First-principles data

gas-phase reaction BiH2Ph → BiH2 + Ph | PBE0-D3(BJ) | Bi-C distance to the leaving ligand in the reactant 2.238 Å | total Wiberg-Mayer bond order to the leaving ligand 0.93 | relaxed force constant of the bond that breaks 194 N/m | Bader charge on the leaving ligand in the reactant -0.33 e | electronic dissociation energy to unrelaxed fragments 264 kJ/mol